Calculated properties

Task: estimate the r2SCAN+rVV10 result for FrCeZnTe3 (Cmcm).
Answer: me* (DOS) 18 mₑ, conduction-band effective DOS at 300 K 1.9e+21 cm^-3, separation between the lowest conduction band and the next one of the same spin 0.00 eV, density of states effective mass of holes 28 mₑ, effective density of states at the valence band edge at 300 K 3.8e+21 cm^-3 and valence-band separation Ev1 − Ev2 within the VBM spin channel 0.00 eV

Q: What does r2SCAN+rVV10 give for Sr6Br7Cl5 (Amm2)?
A: The me* (DOS) is 0.41 mₑ, the conduction-band effective DOS at 300 K is 6.6e+18 cm^-3, the CB1–CB2 separation is 0.37 eV, the hole eff. mass is 5.6 mₑ, the density of states effective mass of holes is 4.2 mₑ and the effective density of states at the valence band edge at 300 K is 2.2e+20 cm^-3.

Q: What does r2SCAN+rVV10 give for CsCaDyCl6 (P312)?
A: The me* (DOS) is 7.3 mₑ, the conduction-band effective DOS at 300 K is 4.9e+20 cm^-3, the CB1–CB2 separation is 0.00 eV, the hole eff. mass is 7.2 mₑ, the density of states effective mass of holes is 15 mₑ and the effective density of states at the valence band edge at 300 K is 1.4e+21 cm^-3.

Q: What does r2SCAN give for KLiTiS3 (C2/c)?
A: The me* (DOS) is 3.1 mₑ, the conduction-band effective DOS at 300 K is 1.4e+20 cm^-3, the CB1–CB2 separation is 0.50 eV, the hole eff. mass is 0.69 mₑ, the density of states effective mass of holes is 0.75 mₑ and the effective density of states at the valence band edge at 300 K is 1.6e+19 cm^-3.

Task: estimate the r2SCAN result for CaMgGe2O6 (C2/c).
Answer: me* (DOS) 0.41 mₑ, conduction-band effective DOS at 300 K 6.6e+18 cm^-3, CB1–CB2 separation 1.88 eV, hole eff. mass 2.6 mₑ, density of states effective mass of holes 3.6 mₑ and effective density of states at the valence band edge at 300 K 1.7e+20 cm^-3

Q: What does r2SCAN give for LaTmS3 (P21/m)?
A: The me* (DOS) is 0.49 mₑ, the conduction-band effective DOS at 300 K is 8.5e+18 cm^-3, the CB1–CB2 separation is 0.17 eV, the hole eff. mass is 0.79 mₑ, the density of states effective mass of holes is 0.78 mₑ and the effective density of states at the valence band edge at 300 K is 1.7e+19 cm^-3.

Task: estimate the r2SCAN+rVV10 result for RbBaTaO4 (P21/m).
Answer: me* (DOS) 0.70 mₑ, conduction-band effective DOS at 300 K 1.5e+19 cm^-3, CB1–CB2 separation 1.45 eV, hole eff. mass 14 mₑ, density of states effective mass of holes 13 mₑ and effective density of states at the valence band edge at 300 K 1.2e+21 cm^-3

Task: estimate the r2SCAN+rVV10 result for Li2AgIBr2 (Cmc21).
Answer: me* (DOS) 0.37 mₑ, conduction-band effective DOS at 300 K 5.6e+18 cm^-3, CB1–CB2 separation 0.96 eV, hole eff. mass 3.8 mₑ, density of states effective mass of holes 14 mₑ and effective density of states at the valence band edge at 300 K 1.4e+21 cm^-3

Q: What does r2SCAN+rVV10 give for CdGa4Sb4Se (R3m)?
A: The me* (DOS) is 0.042 mₑ, the conduction-band effective DOS at 300 K is 2.2e+17 cm^-3, the CB1–CB2 separation is 0.20 eV, the hole eff. mass is 0.40 mₑ, the density of states effective mass of holes is 0.90 mₑ and the effective density of states at the valence band edge at 300 K is 2.2e+19 cm^-3.

Q: What does r2SCAN give for SrCuBe2F8 (C2/m)?
A: The me* (DOS) is 14 mₑ, the conduction-band effective DOS at 300 K is 1.3e+21 cm^-3, the separation between the lowest conduction band and the next one of the same spin is 3.92 eV, the energy separation to the opposite-spin conduction band minimum is 3.87 eV, the hole eff. mass is 18 mₑ and the density of states effective mass of holes is 14 mₑ.

Task: estimate the r2SCAN+rVV10 result for LaAcIn2Se4 (P2/m).
Answer: me* (DOS) 0.99 mₑ, conduction-band effective DOS at 300 K 2.5e+19 cm^-3, CB1–CB2 separation 0.10 eV, hole eff. mass 0.30 mₑ, density of states effective mass of holes 0.31 mₑ and effective density of states at the valence band edge at 300 K 4.3e+18 cm^-3

Task: estimate the r2SCAN result for Li5SbSe4 (Immm).
Answer: me* (DOS) 0.83 mₑ, conduction-band effective DOS at 300 K 1.9e+19 cm^-3, CB1–CB2 separation 0.77 eV, hole eff. mass 0.42 mₑ, density of states effective mass of holes 2.2 mₑ and effective density of states at the valence band edge at 300 K 8e+19 cm^-3

Q: What does r2SCAN give for In12Ga4Rh2O15 (Pmn21)?
A: The me* (DOS) is 1.1 mₑ, the conduction-band effective DOS at 300 K is 2.8e+19 cm^-3, the CB1–CB2 separation is 0.00 eV, the hole eff. mass is 2.0 mₑ, the density of states effective mass of holes is 4.3 mₑ and the effective density of states at the valence band edge at 300 K is 2.3e+20 cm^-3.

Q: What does r2SCAN+rVV10 give for K2CeErSe4 (P2/m)?
A: The me* (DOS) is 1.1 mₑ, the conduction-band effective DOS at 300 K is 3e+19 cm^-3, the separation between the lowest conduction band and the next one of the same spin is 0.01 eV, the energy separation to the opposite-spin conduction band minimum is 0.09 eV, the density of states effective mass of holes is 15 mₑ and the effective density of states at the valence band edge at 300 K is 1.5e+21 cm^-3.

Q: What does r2SCAN give for FeGa2S4 (I-42m)?
A: The me* (DOS) is 0.99 mₑ, the conduction-band effective DOS at 300 K is 2.5e+19 cm^-3, the separation between the lowest conduction band and the next one of the same spin is 0.55 eV, the hole eff. mass is 8.0 mₑ, the density of states effective mass of holes is 13 mₑ and the effective density of states at the valence band edge at 300 K is 1.2e+21 cm^-3.

Q: What does r2SCAN+rVV10 give for Cs2PaI4Cl2 (C2/m)?
A: The me* (DOS) is 9.5 mₑ, the conduction-band effective DOS at 300 K is 7.4e+20 cm^-3, the separation between the lowest conduction band and the next one of the same spin is 0.00 eV, the energy separation to the opposite-spin conduction band minimum is 0.50 eV, the density of states effective mass of holes is 19 mₑ and the effective density of states at the valence band edge at 300 K is 2.1e+21 cm^-3.

Q: What does r2SCAN give for Ba5Re3O15Cl (P63cm)?
A: The me* (DOS) is 18 mₑ, the conduction-band effective DOS at 300 K is 1.9e+21 cm^-3, the CB1–CB2 separation is 0.00 eV, the hole eff. mass is 16 mₑ, the density of states effective mass of holes is 12 mₑ and the effective density of states at the valence band edge at 300 K is 1.1e+21 cm^-3.

Q: What does r2SCAN+rVV10 give for Ba(SH)I (P63mc)?
A: The me* (DOS) is 1.7 mₑ, the conduction-band effective DOS at 300 K is 5.8e+19 cm^-3, the CB1–CB2 separation is 0.78 eV, the hole eff. mass is 3.9 mₑ, the density of states effective mass of holes is 13 mₑ and the effective density of states at the valence band edge at 300 K is 1.2e+21 cm^-3.

Task: estimate the r2SCAN+rVV10 result for K2LaPmTe4 (P2/m).
Answer: me* (DOS) 0.92 mₑ, conduction-band effective DOS at 300 K 2.2e+19 cm^-3, CB1–CB2 separation 0.03 eV, hole eff. mass 0.66 mₑ, density of states effective mass of holes 1.1 mₑ and effective density of states at the valence band edge at 300 K 3.1e+19 cm^-3

Task: estimate the r2SCAN result for CuP2TeO8 (P21/m).
Answer: me* (DOS) 9.1 mₑ, conduction-band effective DOS at 300 K 6.9e+20 cm^-3, separation between the lowest conduction band and the next one of the same spin 0.06 eV, hole eff. mass 4.2 mₑ, density of states effective mass of holes 6.3 mₑ and effective density of states at the valence band edge at 300 K 4e+20 cm^-3

Q: What does r2SCAN+rVV10 give for NaPb2LaS4 (I4/mmm)?
A: The me* (DOS) is 0.42 mₑ, the conduction-band effective DOS at 300 K is 6.7e+18 cm^-3, the CB1–CB2 separation is 0.26 eV, the hole eff. mass is 0.19 mₑ, the density of states effective mass of holes is 0.28 mₑ and the effective density of states at the valence band edge at 300 K is 3.8e+18 cm^-3.

Q: What does r2SCAN give for K4Pd(PO4)2 (C2/m)?
A: The me* (DOS) is 16 mₑ, the conduction-band effective DOS at 300 K is 1.6e+21 cm^-3, the CB1–CB2 separation is 1.86 eV, the hole eff. mass is 30 mₑ, the density of states effective mass of holes is 22 mₑ and the effective density of states at the valence band edge at 300 K is 2.5e+21 cm^-3.

Q: What does r2SCAN+rVV10 give for Tl2HgSnI4 (C2/m)?
A: The me* (DOS) is 0.50 mₑ, the conduction-band effective DOS at 300 K is 8.9e+18 cm^-3, the CB1–CB2 separation is 1.04 eV, the hole eff. mass is 0.56 mₑ, the density of states effective mass of holes is 0.88 mₑ and the effective density of states at the valence band edge at 300 K is 2.1e+19 cm^-3.

Task: estimate the r2SCAN result for Na2Mg5(PO4)4 (P-1).
Answer: me* (DOS) 0.48 mₑ, conduction-band effective DOS at 300 K 8.3e+18 cm^-3, CB1–CB2 separation 2.52 eV, hole eff. mass 7.5 mₑ, density of states effective mass of holes 10 mₑ and effective density of states at the valence band edge at 300 K 8.2e+20 cm^-3

Task: estimate the r2SCAN+rVV10 result for RbNaNpCl6 (P-31c).
Answer: me* (DOS) 23 mₑ, conduction-band effective DOS at 300 K 2.8e+21 cm^-3, separation between the lowest conduction band and the next one of the same spin 0.00 eV, energy separation to the opposite-spin conduction band minimum 0.47 eV, density of states effective mass of holes 21 mₑ and effective density of states at the valence band edge at 300 K 2.3e+21 cm^-3

Task: estimate the r2SCAN+rVV10 result for Fr2NpCl6 (P-3m1).
Answer: me* (DOS) 15 mₑ, conduction-band effective DOS at 300 K 1.4e+21 cm^-3, separation between the lowest conduction band and the next one of the same spin 0.00 eV, density of states effective mass of holes 30 mₑ, effective density of states at the valence band edge at 300 K 4.1e+21 cm^-3 and valence-band separation Ev1 − Ev2 within the VBM spin channel 0.00 eV

Q: What does r2SCAN+U give for GdFePoO6 (P-31c)?
A: The me* (DOS) is 0.73 mₑ, the conduction-band effective DOS at 300 K is 1.6e+19 cm^-3, the separation between the lowest conduction band and the next one of the same spin is 0.00 eV, the energy separation to the opposite-spin conduction band minimum is 0.17 eV, the hole eff. mass is 2.8 mₑ and the density of states effective mass of holes is 3.2 mₑ.

Q: What does r2SCAN+U give for Sr5MnFe4O10 (Fmmm)?
A: The me* (DOS) is 0.31 mₑ, the conduction-band effective DOS at 300 K is 4.3e+18 cm^-3, the separation between the lowest conduction band and the next one of the same spin is 0.16 eV, the energy separation to the opposite-spin conduction band minimum is 0.04 eV, the hole eff. mass is 1.2 mₑ and the density of states effective mass of holes is 3.8 mₑ.

Task: estimate the r2SCAN+U result for CeVSbO6 (P-31c).
Answer: me* (DOS) 25 mₑ, conduction-band effective DOS at 300 K 3.1e+21 cm^-3, separation between the lowest conduction band and the next one of the same spin 0.00 eV, energy separation to the opposite-spin conduction band minimum 0.28 eV, hole eff. mass 4.0 mₑ and density of states effective mass of holes 3.5 mₑ

Q: What does r2SCAN+U give for Pb2NiTeO6 (Fm-3m)?
A: The me* (DOS) is 0.39 mₑ, the conduction-band effective DOS at 300 K is 6e+18 cm^-3, the separation between the lowest conduction band and the next one of the same spin is 0.71 eV, the hole eff. mass is 1.6 mₑ, the density of states effective mass of holes is 7.1 mₑ and the effective density of states at the valence band edge at 300 K is 4.7e+20 cm^-3.

Q: What does r2SCAN+rVV10 give for ordered K0.6Na0.4I0.6Br0.4 (I4/mmm)?
A: The me* (DOS) is 0.40 mₑ, the conduction-band effective DOS at 300 K is 6.3e+18 cm^-3, the CB1–CB2 separation is 0.85 eV, the hole eff. mass is 3.2 mₑ, the density of states effective mass of holes is 5.6 mₑ and the effective density of states at the valence band edge at 300 K is 3.4e+20 cm^-3.

Q: What does r2SCAN+rVV10 give for Cs2YbBr2F2 (I4/mmm)?
A: The me* (DOS) is 0.36 mₑ, the conduction-band effective DOS at 300 K is 5.5e+18 cm^-3, the CB1–CB2 separation is 0.55 eV, the density of states effective mass of holes is 35 mₑ, the effective density of states at the valence band edge at 300 K is 5.1e+21 cm^-3 and the energy separation ΔE to the next valence band is 0.00 eV.